DFT results

Task: estimate the r²SCAN+rVV10 result for monoclinic C$_{11}$H$_{11}$N$_{3}$ (C2, No. 5).
Answer: mean Bader charge (C) 0.19 e, mean Bader charge (H) 0.17 e and mean Bader charge (N) -1.31 e

Q: What does r²SCAN+rVV10 give for orthorhombic GeSe?
A: The mean Bader charge (Ge) is 0.68 e and the mean Bader charge (Se) is -0.68 e.

Q: What does r²SCAN+rVV10 give for orthorhombic cesium copper uranium telluride CsCuUTe$_{3}$ (Cmcm, No. 63)?
A: The mean Bader charge (Cs) is 0.78 e, the mean Bader charge (Cu) is 0.17 e, the mean Bader charge (U) is 1.77 e and the mean Bader charge (Te) is -0.90 e.

Q: What does DFT-r2SCAN give for Ag4Zn5Ga (P4/mmm)?
A: The mean Bader charge (Ag) is -0.24 e, the mean Bader charge (Zn) is 0.22 e and the mean Bader charge (Ga) is -0.12 e.

Q: What does DFT-r2SCAN give for trigonal sodium strontium scandium fluoride NaSrScF$_{6}$ (P$\bar{3}$1c, No. 163)?
A: The mean Bader charge (Na) is 0.90 e, the mean Bader charge (Sr) is 1.75 e, the mean Bader charge (Sc) is 2.24 e and the mean Bader charge (F) is -0.82 e.

Q: What does DFT-r2SCAN give for ZrTi2NiPd3As4 (Pm)?
A: The mean Bader charge (Zr) is 1.66 e, the mean Bader charge (Ti) is 1.47 e, the mean Bader charge (Ni) is -0.08 e, the mean Bader charge (Pd) is -0.50 e and the mean Bader charge (As) is -0.76 e.

Task: estimate the DFT-r2SCAN result for tetragonal intermetallic La$_{4}$CoZn$_{3}$ (P4/mmm, No. 123).
Answer: mean Bader charge (La) 1.12 e, mean Bader charge (Co) -1.23 e and mean Bader charge (Zn) -1.08 e

Q: What does r²SCAN+rVV10 give for C6H4N2O5 (P212121)?
A: The mean Bader charge (C) is 0.24 e, the mean Bader charge (H) is 0.27 e, the mean Bader charge (O) is -0.64 e and the mean Bader charge (N) is 0.34 e.

Q: What does r²SCAN+U+rVV10 give for monoclinic potassium barium manganese bromide KBaMnBr$_{5}$ (C2/c, No. 15)?
A: The mean Bader charge (K) is 0.87 e, the mean Bader charge (Ba) is 1.57 e, the mean Bader charge (Mn) is 1.32 e and the mean Bader charge (Br) is -0.75 e.

Task: estimate the r²SCAN+rVV10 result for orthorhombic strontium lanthanum copper selenide SrLaCuSe$_{3}$ (Pnma, No. 62).
Answer: mean Bader charge (Sr) 1.50 e, mean Bader charge (La) 1.83 e, mean Bader charge (Cu) 0.30 e and mean Bader charge (Se) -1.21 e

Task: estimate the DFT-r2SCAN result for tetragonal intermetallic MnPd$_{12}$Sn$_{3}$ (P4/mmm, No. 123).
Answer: mean Bader charge (Mn) 0.97 e, mean Bader charge (Pd) -0.30 e and mean Bader charge (Sn) 0.88 e

Task: estimate the r²SCAN+rVV10 result for orthorhombic C$_{2}$H$_{2}$ClN$_{3}$ (Pca2$_{1}$, No. 29).
Answer: mean Bader charge (C) 1.15 e, mean Bader charge (H) 0.36 e, mean Bader charge (N) -0.95 e and mean Bader charge (Cl) -0.17 e

Q: What does DFT-r2SCAN give for Zr3Pt4Zn2 (C2/m)?
A: The mean Bader charge (Zr) is 1.81 e, the mean Bader charge (Pt) is -1.42 e and the mean Bader charge (Zn) is 0.13 e.

Q: What does r²SCAN+U give for tetragonal CoPO$_{4}$ (I$\bar{4}$, No. 82)?
A: The mean Bader charge (Co) is 1.79 e, the mean Bader charge (P) is 3.89 e and the mean Bader charge (O) is -1.42 e.

Task: estimate the DFT-r2SCAN result for Rb2WO4 (C2/m).
Answer: mean Bader charge (Rb) 0.88 e, mean Bader charge (W) 2.87 e and mean Bader charge (O) -1.16 e

Task: estimate the r²SCAN+rVV10 result for triclinic NH$_{4}$Te$_{2}$·NH$_{3}$ (P1, No. 1).
Answer: mean Bader charge (N) -1.18 e, mean Bader charge (H) 0.44 e and mean Bader charge (Te) -0.34 e